K2Sc2As2O (I4/mmm), V_O[0] center, 35-atom supercell, elemental reference states by r2SCAN -> E_f 6.70 eV
Mg4IrCu (P4/mmm), Mg_Cu[0] center, 24-atom supercell, elemental reference states by optPBE-vdW -> E_f 0.69 eV
Ga3Al4P2As5 (I-4m2), neutral Ga vacancy (next to 2 As and 2 P), 28-atom cell, from the pure elements by r2SCAN -> E_f 4.43 eV
MgSn2 (R32), Sn_Mg[0] center, 24-site supercell, μ_Sn at the Sn-rich limit by HSE06 (remark: doubtful: it includes the strain energy of another functional's geometry) -> E_f 0.40 eV
Mo8Ga40Ge (R-3), neutral B interstitial, 49-atom cell, from the pure elements by MACE-MPA-0 (machine-learned potential) -> E_f 1.23 eV
Zr3MoRu2Si3 (Cm), V_Si[0] center (next to 1 Mo, 2 Ru and 6 Zr), 27-atom supercell, elemental reference states by vdW-DF (remark: doubtful: it includes the strain energy of another functional's geometry) -> E_f 3.22 eV
Zr2NiSi3 (Fmmm), neutral Si vacancy (site 2 of 2), 24-atom cell, from the pure elements by r²SCAN+rVV10 -> E_f 2.03 eV
PtAl3 (Cmcm), V_Al[0] center (3-fold site), 32-site supercell, μ_Al at the Al-rich limit by HSE06 (remark: doubtful: it includes the strain energy of another functional's geometry) -> E_f 1.58 eV
Pb7Se3Te4 (P1), V_Te[0] center (site 1 of 4), 42-atom supercell, elemental reference states by LDA (remark: doubtful: it includes the strain energy of another functional's geometry) -> E_f 2.43 eV
Mg2Zn3Se4Te (R3m), neutral Te-on-Se antisite (site 4 of 4), 40-atom cell, from the pure elements by PET-OMat-S (machine-learned potential) -> E_f 0.93 eV
Mo5Se8Te2, V_Se[0] center (site 7 of 8) in a sheet, 30-atom supercell, elemental reference states by r²SCAN+rVV10 (remark: doubtful: it includes the strain energy of another functional's geometry) -> E_f 3.04 eV
NaCl-type SrS, V_Sr[0] center, 32-site supercell, μ_S at the S-rich limit by PBEsol+D3 (remark: doubtful: it includes the strain energy of another functional's geometry) -> E_f 3.21 eV
AgCuS6 (P-1), neutral S vacancy (next to 2 Cu and 1 S), 32-atom cell, from the pure elements by HSE06+D3(BJ) (remark: doubtful: it includes the strain energy of another functional's geometry) -> E_f 0.85 eV
NbPd4 (I4/m), V_Nb[0] center, 40-site supercell, μ_Nb at the Nb-rich limit by MACE-MPA-0 (machine-learned potential) -> E_f 2.96 eV
Hf2Ru6C (Fm-3m), neutral Ru-on-Hf antisite, 36-atom cell, from the pure elements by LDA (remark: doubtful: it includes the strain energy of another functional's geometry) -> E_f 2.28 eV
TiAuIn2 (P4/mmm), In_Au[0] center, 32-atom supercell, elemental reference states by PBEsol -> E_f 0.61 eV